Crystal & Space group & System & Functional & Calculated energy gap [eV] \\
\hline
monoclinic C$_2$H$_{16}$Ga$_9$N & P2$_1$, #4 & - & PBEsol+D3(BJ) & 1.88 \\
monoclinic Rb$_2$SrSn$_2$S$_4$ & C2/m, #12 & ε$_{biax}$ = +2% in the (001) plane & HSEsol & 1.32 \\
NbCu3 & Pm-3m & - & PBEsol+DMFT & 0.00 \\
CuCoS2 & P63/mmc & - & WC & 0.20 \\
RbKC2O2 & Cmcm & +1.5% uniaxial strain along [010] & mBJ & 4.59 \\
cubic C$_4$H$_{12}$Br$_4$FeAs & F$\bar{4}$3m, #216 & +1.5% [001]/[110] shear strain & DFT-LDA & 1.17 \\
SeOI2 & P21/m & on the lattice of SOI2 & HSE06+D3(BJ) & 1.79 \\
orthorhombic strontium molybdenum trioxide (SrMoO$_3$) & Imma, #74 & +4.5% [100]/[001] shear strain & HSE06 hybrid DFT & 0.00 \\
Rb4KNaSb2 & P-6m2 & - & HSE06 hybrid DFT & 0.69 \\
tetragonal Au$_2$InBi & P4/mmm, #123 & uniaxial strain ε = -2.25% along [100] & r2SCAN meta-GGA & 0.00 \\
PbBiSbB2O7 & R3 & on the lattice of BaBiSbB2O7 & TASK & 3.38 \\
triclinic C$_8$H$_{10}$N$_2$O$_6$ & P1, #1 & uniaxial strain ε = -2.4% along [100] & HSE06+D3(BJ) & 4.43 \\